Calculated properties

WMoSeS3 [P3m1]
functional: r2SCAN+rVV10
effective mass of electrons: 0.67 m₀

MnTcCl6 [C2]
functional: r2SCAN+U+rVV10
effective mass of electrons: 3.50 m₀

Y3ScO6 [Ia-3]
functional: DFT-r2SCAN
effective mass of electrons: 0.74 m₀

KAgPO4 [Pna2_1]
functional: DFT-r2SCAN
effective mass of electrons: 2.30 m₀

TlMnO3 [C2/c]
functional: r2SCAN+U
effective mass of electrons: 0.43 m₀

CuHgPu2O8 [Pm]
functional: DFT-r2SCAN
effective mass of electrons: 15.00 m₀

Tl2MoI4Cl2 [P-1]
functional: r2SCAN+U+rVV10
effective mass of electrons: 1.90 m₀

CsCeS2 [R-3m]
functional: r2SCAN+rVV10
effective mass of electrons: 0.73 m₀